Relaxed structures from a DFT study of As on N's site next to interstitial Li in GaN (P63mc)

They can include metastable forms and reference structures, such as a clean host or a free molecule. Learned potentials proposed many of the starting structures, and made any amorphous part.

A periodic cell (AsGa150LiN149, charge +2, net moment 1 μB), relaxed in HSE06:
301
Lattice="15.9242 0 0 -7.9621 13.7908 0 0 0 15.534" pbc="T T T"
N 3.192 1.841 1.947
N 6.364 1.836 1.947
N 0.016 1.851 1.946
N 9.526 1.866 1.942
N -1.59 4.599 1.949
N 1.59 4.573 1.942
N 7.972 4.559 1.942
N 11.148 4.598 1.95
N 6.422 7.226 1.935
N 3.156 7.301 1.944
N -3.182 7.357 1.949
N -4.759 10.121 1.946
N -1.615 10.124 1.942
N 1.531 10.116 1.944
As 4.805 10.129 1.915
N -6.329 12.895 1.932
N -3.18 12.877 1.947
N 3.099 12.981 1.935
N 12.739 1.85 1.955
N 4.775 4.588 1.95
N -0.005 7.353 1.951
N 9.564 7.35 1.955
N 8.014 10.112 1.968
N -0.01 12.874 1.95
N 6.394 12.917 1.968
Ga 8.047 12.001 2.531
Ga 1.608 0.941 2.586
Ga 4.779 0.921 2.585
Ga 7.952 0.926 2.584
Ga 11.105 1.01 2.593
Ga 14.354 0.982 2.597
Ga -0.005 3.68 2.588
Ga 3.189 3.669 2.587
Ga 6.37 3.666 2.584
Ga 9.559 3.68 2.59
Ga 12.741 3.693 2.588
Ga -1.602 6.431 2.588
Ga 1.546 6.375 2.59
Ga 4.779 6.406 2.596
Ga 8.019 6.354 2.593
Ga 11.161 6.43 2.588
Ga -3.185 9.189 2.588
Ga -0.076 9.184 2.59
Ga 9.619 9.182 2.597
Ga -4.751 11.955 2.586
Ga -1.598 11.96 2.587
Ga 1.567 11.968 2.596
Ga 6.632 8.936 2.669
Ga 2.866 9.01 2.712
Ga 4.685 12.308 2.669
Li 6.335 11.013 3.794
N 1.587 0.916 4.538
N 4.776 0.919 4.538
N 7.963 0.922 4.537
N 11.149 0.928 4.546
N 14.336 0.951 4.549
N 0 3.684 4.538
N 3.185 3.677 4.539
N 6.372 3.678 4.537
N 9.558 3.68 4.542
N 12.741 3.686 4.54
N -1.592 6.437 4.539
N 1.587 6.429 4.539
N 4.783 6.444 4.547
N 7.97 6.434 4.546
N 11.155 6.433 4.54
N -3.179 9.191 4.538
N -0.009 9.193 4.539
N 9.584 9.182 4.55
N -4.783 11.95 4.538
N 7.926 11.932 4.529
N -1.594 11.953 4.539
N 1.602 11.954 4.547
N 3.132 9.164 4.595
N 6.417 9.207 4.607
N 4.811 11.987 4.607
Ga 3.188 1.836 5.179
Ga 6.368 1.838 5.177
Ga 9.547 1.846 5.186
Ga 0.013 1.86 5.189
Ga 12.734 1.862 5.189
Ga -1.592 4.601 5.182
Ga 1.592 4.587 5.184
Ga 4.781 4.585 5.179
Ga 7.964 4.587 5.186
Ga 11.149 4.599 5.183
Ga 3.177 7.302 5.221
Ga 6.382 7.327 5.221
Ga 9.572 7.339 5.19
Ga -3.181 7.354 5.182
Ga -0.007 7.351 5.184
Ga -4.753 10.115 5.189
Ga -1.602 10.119 5.184
Ga 1.543 10.134 5.221
Ga 4.712 10.076 5.239
Ga -6.368 12.873 5.176
Ga -3.186 12.876 5.179
Ga -0.009 12.882 5.179
Ga 3.167 12.897 5.221
Ga 8.056 10.09 5.271
Ga 6.396 12.965 5.271
N 0.003 1.842 7.135
N 3.184 1.837 7.128
N 6.369 1.839 7.127
N 9.553 1.84 7.132
N 12.74 1.843 7.136
N -1.591 4.598 7.131
N 1.593 4.595 7.13
N 4.778 4.594 7.127
N 7.962 4.595 7.132
N 11.147 4.598 7.131
N -3.184 7.356 7.131
N -0.001 7.355 7.129
N 9.558 7.354 7.136
N -4.773 10.115 7.135
N -1.594 10.116 7.13
N -6.372 12.87 7.122
N -3.187 12.872 7.128
N -0.003 12.874 7.127
N 3.184 7.347 7.152
N 6.372 7.351 7.152
N 1.585 10.117 7.152
N 4.769 10.109 7.153
N 7.978 10.116 7.18
N 3.182 12.876 7.152
N 6.38 12.884 7.18
Ga 1.595 0.921 7.771
Ga 4.778 0.92 7.767
Ga 7.959 0.922 7.769
Ga 11.145 0.934 7.777
Ga 14.334 0.947 7.794
Ga 0 3.682 7.773
Ga 3.185 3.674 7.768
Ga 6.37 3.673 7.769
Ga 9.556 3.679 7.771
Ga 12.739 3.685 7.773
Ga -1.595 6.435 7.77
Ga 1.58 6.426 7.775
Ga 4.779 6.421 7.779
Ga 7.974 6.427 7.778
Ga 11.153 6.433 7.773
Ga -3.182 9.192 7.773
Ga -0.014 9.189 7.775
Ga 3.169 9.185 7.791
Ga 6.375 9.187 7.787
Ga 9.579 9.183 7.794
Ga -4.775 11.954 7.771
Ga -1.596 11.955 7.768
Ga 1.58 11.962 7.779
Ga 4.774 11.96 7.787
Ga 7.979 11.962 7.798
N 1.592 0.918 9.72
N 4.777 0.919 9.716
N 7.96 0.92 9.718
N 11.147 0.928 9.721
N 14.332 0.93 9.731
N -0.001 3.678 9.721
N 3.184 3.676 9.718
N 6.369 3.676 9.718
N 9.555 3.678 9.719
N 12.739 3.68 9.721
N -1.594 6.435 9.719
N 1.584 6.43 9.718
N 4.778 6.427 9.718
N 7.969 6.432 9.721
N 11.149 6.435 9.721
N -3.185 9.193 9.721
N -0.009 9.19 9.718
N 3.179 9.191 9.732
N 6.371 9.193 9.731
N 9.563 9.189 9.731
N -4.779 11.953 9.72
N -1.594 11.952 9.718
N 1.585 11.957 9.718
N 4.777 11.954 9.731
N 7.969 11.956 9.732
Ga 3.18 7.337 10.34
Ga 6.372 7.34 10.343
Ga 1.574 10.119 10.34
Ga 7.975 10.116 10.349
Ga 3.173 12.882 10.343
Ga 6.378 12.882 10.349
Ga 0.004 1.843 10.361
Ga 3.186 1.838 10.353
Ga 6.368 1.838 10.354
Ga 9.55 1.842 10.355
Ga 12.737 1.847 10.362
Ga -1.593 4.598 10.357
Ga 1.591 4.592 10.356
Ga 4.777 4.588 10.357
Ga 7.962 4.591 10.355
Ga 11.147 4.597 10.356
Ga 9.56 7.349 10.362
Ga -3.185 7.354 10.357
Ga -0.005 7.352 10.356
Ga -4.771 10.115 10.361
Ga -1.598 10.115 10.356
Ga 4.775 10.112 10.354
Ga -6.362 12.876 10.366
Ga -3.185 12.874 10.353
Ga -0.008 12.876 10.357
N 0.001 1.84 12.311
N 3.185 1.838 12.305
N 6.368 1.838 12.306
N 9.549 1.842 12.305
N 12.739 1.841 12.311
N -1.594 4.597 12.308
N 1.59 4.591 12.307
N 4.777 4.592 12.308
N 7.961 4.591 12.305
N 11.147 4.597 12.308
N 3.179 7.329 12.284
N 6.372 7.333 12.29
N -3.186 7.354 12.308
N -0.003 7.354 12.307
N 9.556 7.354 12.311
N -4.776 10.114 12.311
N -1.599 10.115 12.307
N 1.567 10.122 12.284
N 4.773 10.111 12.32
N 7.978 10.12 12.297
N -6.369 12.872 12.318
N -3.186 12.873 12.305
N -0.005 12.874 12.308
N 3.166 12.885 12.29
N 6.383 12.883 12.297
Ga 1.595 0.925 12.939
Ga 4.777 0.919 12.939
Ga 7.958 0.922 12.94
Ga 11.141 0.932 12.935
Ga 14.333 0.929 12.941
Ga -0.003 3.678 12.94
Ga 3.184 3.674 12.939
Ga 6.369 3.674 12.94
Ga 9.555 3.678 12.938
Ga 12.738 3.681 12.943
Ga -1.596 6.434 12.941
Ga 1.583 6.425 12.935
Ga 4.775 6.427 12.931
Ga 7.97 6.424 12.935
Ga 11.149 6.433 12.943
Ga -3.186 9.191 12.94
Ga -0.014 9.192 12.935
Ga 3.138 9.167 12.856
Ga 6.403 9.169 12.87
Ga 9.563 9.19 12.941
Ga -4.772 11.952 12.939
Ga -1.596 11.954 12.939
Ga 1.583 11.955 12.931
Ga 4.772 11.994 12.87
Ga 7.964 11.954 12.941
N 3.124 9.159 14.799
N 6.406 9.163 14.824
N 4.769 11.999 14.824
N 1.593 0.924 14.893
N 4.776 0.919 14.893
N 7.96 0.919 14.895
N 11.143 0.933 14.889
N 14.33 0.923 14.9
N -0.004 3.677 14.893
N 3.185 3.677 14.894
N 6.368 3.677 14.895
N 9.557 3.68 14.889
N 12.739 3.68 14.897
N -1.595 6.434 14.895
N 1.583 6.427 14.892
N 4.773 6.437 14.894
N 7.971 6.426 14.889
N 11.149 6.435 14.897
N -3.188 9.191 14.893
N -0.012 9.191 14.892
N 9.556 9.191 14.9
N 1.591 11.948 14.894
N 7.957 11.949 14.912
N -4.773 11.95 14.893
N -1.593 11.953 14.894
Ga 4.751 10.099 15.135
Ga 0.002 1.843 15.522
Ga 3.189 1.84 15.526
Ga 6.367 1.838 15.527
Ga 9.547 1.847 15.522
Ga 12.736 1.846 15.527
Ga -1.594 4.597 15.527
Ga 1.59 4.587 15.519
Ga 4.776 4.591 15.527
Ga 7.965 4.586 15.522
Ga 11.146 4.597 15.528
Ga 3.173 7.346 15.502
Ga 6.378 7.332 15.503
Ga 9.559 7.349 15.527
Ga -3.185 7.354 15.527
Ga -0.007 7.351 15.522
Ga -4.773 10.114 15.522
Ga -1.602 10.116 15.519
Ga 1.578 10.108 15.502
Ga 7.965 10.104 15.515
Ga -6.356 12.88 15.506
Ga -3.182 12.875 15.526
Ga -0.006 12.874 15.527
Ga 3.169 12.891 15.502
Ga 6.363 12.879 15.515

A periodic cell (AsGa150LiN149, charge +1), relaxed in HSE06:
301
Lattice="15.9242 0 0 -7.9621 13.7908 0 0 0 15.534" pbc="T T T"
N 3.194 1.843 1.948
N 6.366 1.837 1.949
N 0.02 1.859 1.946
N 9.529 1.865 1.943
N 1.584 4.57 1.945
N 7.971 4.562 1.943
N 6.421 7.233 1.932
N -4.75 10.121 1.946
N -1.62 10.12 1.945
As 4.786 10.119 1.941
N -6.324 12.898 1.933
N -3.177 12.878 1.949
N 3.105 12.977 1.932
N 12.739 1.851 1.955
N -1.594 4.597 1.951
N 4.776 4.591 1.953
N 11.146 4.597 1.95
N -0.015 7.347 1.954
N 3.133 7.282 1.954
N 9.565 7.349 1.955
N -3.186 7.355 1.951
N 1.503 10.105 1.954
N 8.048 10.113 1.964
N -0.006 12.874 1.953
N 6.412 12.947 1.963
Ga 8.043 11.999 2.521
Ga 1.607 0.943 2.584
Ga 4.78 0.921 2.585
Ga 7.955 0.922 2.584
Ga 11.109 0.999 2.591
Ga 14.361 0.985 2.594
Ga -0.003 3.683 2.588
Ga 3.185 3.675 2.586
Ga 6.368 3.671 2.584
Ga 9.557 3.679 2.59
Ga 12.739 3.691 2.587
Ga -1.603 6.43 2.589
Ga 1.551 6.382 2.59
Ga 4.764 6.423 2.591
Ga 8.012 6.363 2.59
Ga 11.158 6.43 2.587
Ga 6.627 8.968 2.634
Ga -3.182 9.189 2.588
Ga -0.067 9.185 2.59
Ga 9.626 9.187 2.594
Ga 1.575 11.947 2.591
Ga -4.75 11.954 2.584
Ga -1.594 11.954 2.586
Ga 4.71 12.289 2.634
Ga 2.937 9.051 2.697
Li 6.323 11.006 3.784
N 1.587 0.916 4.538
N 4.776 0.919 4.539
N 7.962 0.921 4.538
N 11.147 0.926 4.545
N -0.004 3.681 4.541
N 3.183 3.676 4.54
N 6.37 3.677 4.538
N 9.556 3.679 4.543
N 12.737 3.684 4.541
N -1.598 6.433 4.542
N 1.576 6.42 4.546
N 4.777 6.445 4.548
N 7.968 6.433 4.545
N 11.151 6.431 4.541
N -3.184 9.189 4.541
N -0.022 9.189 4.546
N -4.784 11.949 4.538
N 1.6 11.948 4.548
N 7.925 11.931 4.524
N -1.595 11.951 4.54
N 14.336 0.952 4.55
N 3.107 9.15 4.626
N 6.417 9.206 4.599
N 9.584 9.182 4.55
N 4.811 11.987 4.599
Ga 3.187 1.837 5.178
Ga 6.368 1.838 5.176
Ga 9.547 1.843 5.184
Ga 0.011 1.858 5.188
Ga 12.732 1.858 5.186
Ga -1.595 4.599 5.182
Ga 1.588 4.587 5.184
Ga 4.778 4.591 5.175
Ga 7.962 4.589 5.184
Ga 11.147 4.597 5.181
Ga -0.011 7.349 5.183
Ga 3.163 7.308 5.219
Ga 6.376 7.334 5.208
Ga 9.568 7.34 5.186
Ga -3.184 7.353 5.182
Ga -4.756 10.114 5.188
Ga -1.604 10.115 5.184
Ga 1.54 10.118 5.219
Ga 4.695 10.066 5.221
Ga -6.372 12.87 5.17
Ga -3.186 12.874 5.178
Ga -0.005 12.876 5.175
Ga 3.17 12.888 5.208
Ga 8.048 10.087 5.261
Ga 6.389 12.959 5.261
N 0.002 1.841 7.136
N 3.184 1.837 7.128
N 6.368 1.838 7.127
N 9.551 1.84 7.132
N 12.739 1.842 7.134
N -1.593 4.596 7.133
N 1.591 4.592 7.133
N 4.777 4.592 7.126
N 7.961 4.595 7.132
N 11.146 4.597 7.132
N -3.186 7.355 7.133
N -0.004 7.353 7.133
N 6.37 7.35 7.146
N 9.557 7.353 7.134
N -4.774 10.115 7.136
N -1.598 10.115 7.133
N 4.767 10.108 7.146
N -6.372 12.871 7.12
N -3.188 12.872 7.128
N -0.005 12.874 7.126
N 3.18 12.875 7.146
N 3.18 7.34 7.158
N 1.577 10.117 7.158
N 7.977 10.115 7.175
N 6.379 12.884 7.175
Ga 1.595 0.92 7.769
Ga 4.777 0.92 7.766
Ga 7.958 0.921 7.767
Ga 11.144 0.929 7.773
Ga 14.333 0.943 7.789
Ga -0.001 3.68 7.774
Ga 3.184 3.674 7.768
Ga 6.368 3.674 7.767
Ga 9.554 3.678 7.77
Ga 12.738 3.683 7.772
Ga -1.596 6.434 7.771
Ga 1.579 6.425 7.777
Ga 4.776 6.422 7.776
Ga 7.969 6.429 7.773
Ga 11.15 6.432 7.772
Ga -3.183 9.192 7.773
Ga -0.016 9.188 7.777
Ga 3.166 9.183 7.781
Ga 6.37 9.188 7.777
Ga 9.575 9.183 7.79
Ga -4.776 11.954 7.769
Ga -1.596 11.954 7.768
Ga 1.58 11.959 7.776
Ga 4.772 11.956 7.777
Ga 7.977 11.961 7.791
N 1.593 0.919 9.72
N 4.777 0.92 9.717
N 7.96 0.92 9.718
N 11.146 0.927 9.718
N 14.332 0.93 9.728
N -0.002 3.678 9.722
N 3.184 3.676 9.718
N 6.369 3.676 9.718
N 9.555 3.678 9.719
N 12.739 3.68 9.721
N -1.595 6.434 9.721
N 1.583 6.43 9.721
N 4.777 6.427 9.717
N 7.968 6.432 9.718
N 11.148 6.434 9.721
N -3.186 9.193 9.722
N -0.01 9.189 9.721
N 3.179 9.191 9.726
N 6.372 9.193 9.724
N 9.564 9.189 9.728
N -4.778 11.953 9.72
N -1.594 11.952 9.718
N 1.585 11.957 9.717
N 4.777 11.955 9.724
N 7.97 11.957 9.726
Ga 3.181 7.341 10.341
Ga 6.371 7.342 10.341
Ga 1.578 10.117 10.341
Ga 4.775 10.112 10.349
Ga 7.973 10.116 10.345
Ga 3.174 12.88 10.341
Ga 6.378 12.88 10.345
Ga 0.004 1.843 10.36
Ga 3.186 1.839 10.354
Ga 6.368 1.838 10.355
Ga 9.55 1.841 10.354
Ga 12.737 1.845 10.36
Ga -1.594 4.598 10.358
Ga 1.591 4.593 10.358
Ga 4.777 4.591 10.358
Ga 7.962 4.593 10.354
Ga 11.146 4.597 10.357
Ga -3.185 7.354 10.358
Ga -0.005 7.352 10.359
Ga 9.558 7.35 10.36
Ga -4.772 10.115 10.36
Ga -1.596 10.115 10.358
Ga -6.363 12.875 10.365
Ga -3.184 12.873 10.354
Ga -0.006 12.875 10.358
N 0.003 1.842 12.309
N 3.187 1.84 12.306
N 6.369 1.839 12.307
N 9.55 1.842 12.305
N 12.739 1.842 12.309
N -1.593 4.598 12.308
N 1.592 4.593 12.308
N 4.777 4.594 12.309
N 7.962 4.592 12.304
N 11.147 4.597 12.307
N 3.181 7.335 12.285
N 6.372 7.334 12.285
N -3.185 7.354 12.308
N -0.002 7.354 12.309
N 9.557 7.354 12.309
N -4.773 10.115 12.309
N -1.596 10.115 12.308
N 1.573 10.12 12.285
N 4.777 10.114 12.307
N 7.982 10.122 12.289
N -6.366 12.874 12.316
N -3.184 12.873 12.306
N -0.003 12.873 12.309
N 3.167 12.885 12.285
N 6.387 12.885 12.289
Ga 1.595 0.925 12.941
Ga 4.778 0.92 12.941
Ga 7.96 0.92 12.942
Ga 11.142 0.929 12.936
Ga 14.334 0.928 12.941
Ga -0.001 3.68 12.942
Ga 3.185 3.677 12.943
Ga 6.369 3.676 12.942
Ga 9.555 3.678 12.939
Ga 12.739 3.681 12.944
Ga -1.594 6.435 12.944
Ga 1.587 6.43 12.941
Ga 4.774 6.433 12.935
Ga 7.968 6.427 12.936
Ga 11.149 6.434 12.944
Ga -3.184 9.192 12.942
Ga -0.008 9.193 12.941
Ga 3.15 9.174 12.874
Ga 6.403 9.173 12.872
Ga 9.563 9.192 12.941
Ga -4.771 11.952 12.941
Ga -1.593 11.953 12.943
Ga 1.588 11.951 12.935
Ga 4.776 11.992 12.872
Ga 7.964 11.953 12.941
N 3.141 9.169 14.81
N 6.419 9.164 14.808
N 4.775 12.01 14.808
N 1.595 0.926 14.893
N 4.778 0.92 14.894
N 7.961 0.918 14.896
N 11.144 0.933 14.888
N 14.334 0.928 14.896
N -0.002 3.68 14.893
N 3.186 3.679 14.895
N 6.368 3.678 14.896
N 9.557 3.679 14.889
N 12.739 3.681 14.897
N -1.595 6.435 14.896
N 1.586 6.431 14.893
N 4.773 6.44 14.895
N 7.972 6.426 14.888
N 11.149 6.435 14.897
N -3.184 9.191 14.893
N -0.007 9.191 14.893
N 9.563 9.192 14.896
N 1.593 11.947 14.895
N -4.77 11.951 14.893
N -1.591 11.952 14.895
N 7.961 11.951 14.908
Ga 4.78 10.115 15.194
Ga 0.004 1.846 15.525
Ga 3.19 1.843 15.529
Ga 6.369 1.839 15.529
Ga 9.549 1.846 15.523
Ga 12.738 1.845 15.527
Ga -1.593 4.598 15.53
Ga 1.591 4.594 15.526
Ga 4.776 4.598 15.531
Ga 7.965 4.589 15.523
Ga 11.146 4.597 15.529
Ga 6.378 7.342 15.501
Ga -3.184 7.355 15.53
Ga -0.004 7.353 15.529
Ga 3.174 7.357 15.525
Ga 9.559 7.351 15.527
Ga -4.769 10.113 15.525
Ga -1.596 10.114 15.526
Ga 1.588 10.104 15.525
Ga 7.968 10.103 15.519
Ga -6.355 12.88 15.508
Ga -3.179 12.874 15.529
Ga 0 12.871 15.531
Ga 3.178 12.886 15.501
Ga 6.364 12.882 15.519

A periodic cell (AsGa150LiN149, charge +2, net moment 1 μB), relaxed in DD-r2SCAN (18.4% exact exchange):
301
Lattice="15.8551 0 0 -7.9275 13.7309 0 0 0 15.4707" pbc="T T T"
N 0.015 1.842 1.938
N 3.178 1.833 1.939
N 6.336 1.828 1.939
N 12.684 1.842 1.948
N 9.485 1.858 1.933
N 7.937 4.54 1.933
N -1.583 4.579 1.941
N 1.583 4.553 1.934
N 4.754 4.568 1.942
N 11.1 4.578 1.942
N 6.394 7.195 1.926
N -3.168 7.325 1.941
N -0.005 7.321 1.943
N 3.143 7.269 1.936
N 9.522 7.319 1.948
N -4.739 10.078 1.938
N -1.608 10.08 1.934
N 1.524 10.072 1.936
As 4.782 10.085 1.906
N -6.301 12.84 1.924
N -3.166 12.821 1.939
N -0.01 12.819 1.942
N 3.085 12.926 1.926
N 7.977 10.069 1.961
N 6.366 12.86 1.961
Ga 8.013 11.95 2.522
Ga 1.601 0.937 2.576
Ga 4.758 0.917 2.575
Ga 7.918 0.922 2.573
Ga 11.057 1.006 2.583
Ga 14.292 0.977 2.587
Ga -0.005 3.664 2.578
Ga 3.175 3.653 2.576
Ga 6.342 3.651 2.573
Ga 9.517 3.664 2.58
Ga 12.686 3.677 2.577
Ga 1.539 6.347 2.58
Ga 7.985 6.327 2.583
Ga -1.595 6.403 2.577
Ga 4.758 6.378 2.585
Ga 11.113 6.402 2.577
Ga -3.172 9.149 2.578
Ga -0.076 9.145 2.58
Ga 9.577 9.143 2.587
Ga -4.73 11.903 2.576
Ga -1.592 11.908 2.576
Ga 1.56 11.917 2.585
Ga 6.6 8.898 2.659
Ga 2.854 8.971 2.701
Ga 4.663 12.253 2.658
Li 6.309 10.966 3.775
N 1.58 0.912 4.519
N 4.755 0.915 4.519
N 7.929 0.918 4.518
N 11.101 0.924 4.527
N 14.274 0.947 4.531
N 0 3.669 4.52
N 3.171 3.661 4.52
N 6.345 3.662 4.518
N 9.517 3.664 4.524
N 12.686 3.67 4.521
N -1.584 6.409 4.52
N 1.581 6.401 4.52
N 4.763 6.417 4.528
N 7.936 6.406 4.527
N 11.106 6.406 4.521
N 9.542 9.143 4.531
N -3.165 9.152 4.52
N -0.009 9.154 4.52
N -4.763 11.898 4.519
N -1.586 11.901 4.52
N 1.596 11.902 4.528
N 7.893 11.881 4.51
N 3.119 9.125 4.576
N 6.389 9.167 4.589
N 4.79 11.935 4.589
Ga 3.174 1.828 5.159
Ga 6.34 1.83 5.156
Ga 9.505 1.839 5.165
Ga 0.013 1.852 5.168
Ga 12.679 1.854 5.169
Ga -1.585 4.582 5.161
Ga 1.585 4.567 5.163
Ga 4.761 4.565 5.158
Ga 7.93 4.567 5.165
Ga 11.101 4.579 5.162
Ga -3.167 7.322 5.161
Ga -0.007 7.32 5.163
Ga 3.164 7.271 5.2
Ga 6.355 7.296 5.2
Ga 9.53 7.308 5.169
Ga 4.693 10.033 5.221
Ga -4.732 10.071 5.168
Ga -1.595 10.075 5.163
Ga 1.536 10.09 5.2
Ga -6.34 12.817 5.155
Ga -3.172 12.82 5.159
Ga -0.009 12.826 5.158
Ga 3.153 12.841 5.2
Ga 6.368 12.908 5.25
Ga 8.021 10.047 5.25
N 0.003 1.834 7.106
N 3.17 1.83 7.099
N 6.341 1.831 7.097
N 9.511 1.832 7.103
N 12.685 1.835 7.106
N -1.584 4.578 7.102
N 1.586 4.575 7.101
N 4.757 4.574 7.097
N 7.928 4.576 7.103
N 11.099 4.578 7.102
N -3.17 7.325 7.102
N 0 7.323 7.1
N 3.17 7.316 7.122
N 6.345 7.32 7.123
N 9.517 7.323 7.106
N -4.752 10.071 7.106
N -1.587 10.072 7.101
N 1.578 10.073 7.122
N 4.749 10.066 7.126
N -6.344 12.815 7.093
N -3.173 12.816 7.099
N -0.003 12.818 7.097
N 3.169 12.82 7.123
N 7.943 10.072 7.151
N 6.352 12.828 7.151
Ga 1.588 0.918 7.739
Ga 4.757 0.916 7.735
Ga 7.924 0.919 7.737
Ga 11.097 0.93 7.746
Ga 0 3.666 7.742
Ga 3.171 3.658 7.737
Ga 6.343 3.658 7.737
Ga 9.515 3.663 7.74
Ga 12.684 3.669 7.741
Ga -1.588 6.407 7.739
Ga 1.574 6.399 7.744
Ga 4.759 6.393 7.748
Ga 7.939 6.4 7.746
Ga 11.104 6.405 7.741
Ga -0.014 9.149 7.744
Ga -3.168 9.153 7.742
Ga -4.754 11.902 7.739
Ga -1.588 11.903 7.737
Ga 1.573 11.91 7.748
Ga 14.272 0.943 7.763
Ga 3.155 9.145 7.76
Ga 6.347 9.148 7.757
Ga 9.537 9.143 7.763
Ga 4.753 11.909 7.757
Ga 7.944 11.91 7.767
N 1.585 0.914 9.681
N 4.756 0.916 9.677
N 7.926 0.917 9.678
N 11.098 0.924 9.682
N 14.269 0.926 9.692
N -0.001 3.662 9.681
N 3.17 3.661 9.678
N 6.342 3.66 9.678
N 9.514 3.663 9.679
N 12.684 3.664 9.681
N -1.587 6.407 9.679
N 1.577 6.402 9.678
N 4.757 6.4 9.679
N 7.934 6.404 9.682
N 11.1 6.407 9.681
N 9.521 9.149 9.692
N -3.172 9.153 9.681
N -0.009 9.15 9.678
N 3.165 9.151 9.693
N 6.343 9.153 9.693
N -4.758 11.901 9.681
N -1.587 11.901 9.678
N 1.578 11.906 9.679
N 4.756 11.903 9.693
N 7.934 11.905 9.693
Ga 0.004 1.836 10.319
Ga 3.173 1.83 10.311
Ga 6.34 1.83 10.312
Ga 9.508 1.835 10.313
Ga 12.682 1.839 10.32
Ga -1.586 4.578 10.315
Ga 1.584 4.572 10.314
Ga 4.757 4.568 10.315
Ga 7.928 4.572 10.313
Ga 11.099 4.578 10.315
Ga -3.171 7.323 10.315
Ga -0.005 7.321 10.314
Ga 3.166 7.305 10.299
Ga 6.345 7.308 10.302
Ga 9.518 7.318 10.32
Ga -4.751 10.072 10.319
Ga -1.591 10.072 10.314
Ga 1.567 10.075 10.299
Ga 4.754 10.069 10.313
Ga 7.94 10.072 10.308
Ga -6.335 12.82 10.325
Ga -3.171 12.818 10.311
Ga -0.008 12.821 10.315
Ga 3.159 12.826 10.302
Ga 6.351 12.826 10.308
N 3.165 7.297 12.234
N 6.344 7.301 12.241
N 1.559 10.078 12.234
N 7.944 10.076 12.247
N 3.152 12.829 12.241
N 6.356 12.827 12.247
N 0.001 1.833 12.261
N 3.171 1.83 12.255
N 6.34 1.83 12.256
N 9.507 1.834 12.255
N 12.683 1.833 12.261
N -1.587 4.577 12.258
N 1.583 4.571 12.257
N 4.756 4.572 12.258
N 7.927 4.571 12.255
N 11.099 4.578 12.257
N -3.172 7.323 12.258
N -0.003 7.322 12.257
N 9.514 7.322 12.261
N -4.755 10.07 12.261
N -1.592 10.072 12.257
N 4.753 10.068 12.27
N -6.341 12.817 12.268
N -3.172 12.817 12.255
N -0.005 12.818 12.258
Ga 3.124 9.127 12.804
Ga 6.376 9.13 12.819
Ga 4.752 11.942 12.819
Ga 1.588 0.921 12.887
Ga 4.756 0.916 12.887
Ga 7.924 0.918 12.888
Ga 11.092 0.929 12.883
Ga 14.271 0.925 12.889
Ga -0.003 3.662 12.888
Ga 3.17 3.658 12.887
Ga 6.342 3.658 12.888
Ga 9.514 3.663 12.885
Ga 12.683 3.666 12.891
Ga -1.589 6.406 12.889
Ga 1.576 6.397 12.883
Ga 4.754 6.399 12.879
Ga 7.935 6.396 12.883
Ga 11.101 6.406 12.891
Ga -3.172 9.152 12.888
Ga -0.014 9.152 12.883
Ga 9.522 9.151 12.889
Ga -4.751 11.9 12.887
Ga -1.589 11.902 12.887
Ga 1.576 11.903 12.879
Ga 7.93 11.902 12.89
N 3.109 9.119 14.738
N 1.586 0.92 14.832
N 4.755 0.915 14.832
N 7.926 0.915 14.834
N 11.094 0.929 14.828
N 14.268 0.919 14.839
N -0.004 3.661 14.833
N 3.171 3.661 14.833
N 6.34 3.661 14.834
N 9.516 3.664 14.828
N 12.684 3.664 14.836
N -1.589 6.407 14.835
N 1.576 6.399 14.832
N 4.752 6.409 14.834
N 7.937 6.398 14.828
N 11.1 6.407 14.836
N 6.378 9.124 14.764
N -3.174 9.152 14.833
N -0.013 9.151 14.832
N 9.515 9.152 14.839
N -4.753 11.899 14.832
N -1.587 11.901 14.833
N 1.584 11.896 14.834
N 4.748 11.947 14.764
N 7.922 11.898 14.852
Ga 4.73 10.055 15.074
Ga 3.158 7.314 15.439
Ga 6.351 7.3 15.44
Ga 1.571 10.064 15.439
Ga -6.328 12.824 15.443
Ga 3.155 12.836 15.44
Ga 0.002 1.835 15.46
Ga 3.175 1.832 15.463
Ga 6.339 1.83 15.464
Ga 9.505 1.84 15.459
Ga 12.681 1.839 15.464
Ga -1.587 4.578 15.464
Ga 1.583 4.567 15.456
Ga 4.755 4.571 15.464
Ga 7.931 4.566 15.459
Ga 11.098 4.577 15.465
Ga -3.172 7.323 15.464
Ga -0.007 7.319 15.459
Ga 9.518 7.317 15.464
Ga -4.752 10.07 15.46
Ga -1.596 10.073 15.456
Ga 7.93 10.06 15.453
Ga -3.169 12.819 15.463
Ga -0.007 12.818 15.464
Ga 6.335 12.824 15.453
